GGA-PBEsol run on Σ61 (954)[-111] symmetric tilt grain boundary in fcc Ir (remark: not checked against measurements) finished: separation energy = 4.81 J/m^2
ωB97M-V/SMD//B3LYP-D4 run on the aqueous cleavage of the Si-N bond of Si(OH)F2-NHSiH3 (a cluster model of silicon nitride) by H3PO4, 3 further explicit waters, etchant at 1 mol/L, associative path (remark: this method missed its lab check; ωB97M-V's Si-N barriers are far below those from measured etch rates) finished: gas-phase electronic energy component of the Gibbs free energy of activation at 25 °C = -106.7 kJ/mol, continuum solvation term of the activation Gibbs energy ΔG‡ at 25 °C = 64.4 kJ/mol, ΔZPE‡ at 25 °C = 9.8 kJ/mol, thermal contribution to the activation enthalpy (excluding zero-point energy) at 25 °C = -7.8 kJ/mol, -TΔS term in the Gibbs free energy barrier at 25 °C = 73.0 kJ/mol
rev-vdW-DF2 on r²SCAN+rVV10 geometries run on Ti adatom on free-standing single-layer 1T-PtSe₂ with a V_Pt monovacancy (remark: the same calculation in r2SCAN+rVV10 missed its lab check; may not be converged; the atom pulls one of the sheet's from its place) finished: energy of the transition state for crossing the sheet, with the free atom as zero = -5.52 eV
DD-r²SCAN run on B1 MgO, substitutional C impurity at the O site (C(O)), lowest formation energy configuration for each q (remark: not checked against measurements) finished: Ω_rel for q = -1 with EF at the valence-band maximum = 9.7 Å^3, relaxation volume for q = -1, EF at the CBM = -0.7 Å^3